1T-VS2 (#164) by r2SCAN+rVV10 => magnetic polarization J 0.22 T, DOS spin polarization at EF 63 %
Ho2Cu2O5 (#33) by r2SCAN shifted to the HSE06 gap => index of refraction for a-polarized light (589 nm) 2.06, refractive index nb at 589 nm 1.96, index of refraction for c-polarized light (589 nm) 2.04
Ba2YTiO6 (Fm-3m) by r2SCAN meta-GGA => plasma frequency ωp 1.86 eV, r.m.s. Fermi speed 2.12 ×10⁵ m/s, resistivity–mean free path product (ρλ) 31.1 ×10⁻¹⁶ Ω m², charge-current spin polarization Pj -100 %
MnBrCl (#12) by r2SCAN+U+rVV10 shifted to the HSE06 gap => n (λ = 589 nm, E nearly ⊥ bc) 1.89, principal refractive index at 589 nm (axis inclined 4° to c) 1.94, refractive index nb at 589 nm 1.94
Ti3NbZn2 (P4/mmm) by r2SCAN meta-GGA => L* 79, colour parameter a* -2, yellowness (b*) 2, CIE 1976 a,b chroma 3
Mg3ZrPd4 (#123) by r2SCAN meta-GGA => real part of the dielectric function at 633 nm -8.2, imaginary part of the dielectric function at 633 nm 10
TaPd2Te3 (#11) by r2SCAN+rVV10 => product of resistivity and electron mean free path along the least favourable axis 193 ×10⁻¹⁶ Ω m²
Y3CoAu (#12) by r2SCAN meta-GGA => DOS at the Fermi level (SOC included) 0.92 per eV per atom